Simulation summary

transition-state theory on rev-vdW-DF2//r2SCAN+rVV10 predicts that the reaction O-H* + MoCl5 → O-MoCl4* + HCl at a full inhibitor layer of HCOOH (bound by HCOOH + OH* → CHO2* + H2O; 4.1 per nm²), less one molecule per cell, on OH-terminated amorphous SiO$_2$ (4.1 OH nm⁻²) (1.45 nm² surface unit cell, gas-phase pressure of 10 Pa) (remark: not checked against measurements; one patch of a glass that a learned potential made; the slab has a lower form; with estimated vibrations) has a log10 of the rate constant of the reaction from the adsorbed state in s⁻¹ (400 °C) of 0.4.

transition-state theory on rev-vdW-DF2//r2SCAN+rVV10 gives the reaction N-H* + Mo(cht)(CO)3 → N-Mo(CO)3(cht·H)* (Mo(cht)(CO)3 = tricarbonyl(cycloheptatriene)molybdenum) on amorphous Si3N4 with 4.3 NH2 and 4.3 NH per nm² (1.16 nm² cell, gas at 10 Pa) (remark: this method missed its lab check on sticking probabilities; a higher saddle may lie on the way; a lower path may exist; its edge-sharing tetrahedra may be unusually reactive; one patch of a glass that a learned potential made; the slab has a lower form; with estimated vibrations) a log10 of the rate constant of the reaction from the adsorbed state in s⁻¹ (250 °C) of -3.6.